Q: What does r²SCAN+rVV10 with HSE06 band edges give for a film of Ni(100) on ZnSe(100) (remark: this method failed a lab check: a barrier's change between two metals on one substrate)?
A: The Schottky barrier height for electrons is 1.55 eV and the Schottky barrier height for holes is 0.794 eV.
In experiments on Ni on ZnSe, the Schottky barrier for electrons is 1.49 eV (Ni/Au contact, vapour-phase-grown ZnSe) and the Schottky barrier for holes is 0.96 eV (film, barrier for hole injection from Ni).

Q: What does r²SCAN+rVV10 with HSE06 band edges give for CuPd(110)/YTaO$_4$(010)?
A: The Schottky barrier height for electrons is 1.52 eV.

Q: What does r²SCAN+rVV10 with HSE06 band edges give for a film of LaGa$_2$(10$\bar{1}$2) on AgAlSe$_2$(101) (remark: this method failed a lab check: a barrier's change between two metals on one substrate)?
A: The Schottky barrier height for electrons is 0.451 eV and the Schottky barrier height for holes is 1.86 eV.

Q: What does r²SCAN+rVV10 with HSE06 band edges give for PdBi$_2$/1L GaTe (remark: this method failed a lab check: a barrier's change between two contacts, against spectra)?
A: The Schottky barrier height for electrons is 0.368 eV and the Schottky barrier height for holes is 1.75 eV.

Q: What does r²SCAN+rVV10 with HSE06 band edges give for a film of Nb$_5$Si$_3$(110) on ZnO$_2$H$_2$(001), lattice match 2 (remark: this method failed a lab check: a barrier's change between two metals on one substrate)?
A: The Schottky barrier height for electrons is 0.323 eV and the Schottky barrier height for holes is 4.60 eV.

Task: estimate the r²SCAN+rVV10 with HSE06 band edges result for a film of NiB(010) on hexagonal CdS(10$\bar{1}$0) (remark: this method failed a lab check: a barrier's change between two metals on one substrate).
Answer: Schottky barrier height for electrons 0.618 eV and Schottky barrier height for holes 1.57 eV

Task: estimate the r²SCAN+rVV10 with HSE06 band edges result for a film of TaTe$_4$(100) on SiC$_2$N$_4$(100) (remark: this method failed a lab check: a barrier's change between two metals on one substrate).
Answer: Schottky barrier height for electrons 3.89 eV and Schottky barrier height for holes 1.68 eV

Task: estimate the r²SCAN+rVV10 with HSE06 band edges result for a film of Au(111) on ThSiO$_4$(110) (remark: this method failed a lab check: a barrier's change between two metals on one substrate).
Answer: Schottky barrier height for electrons 3.12 eV and Schottky barrier height for holes 3.68 eV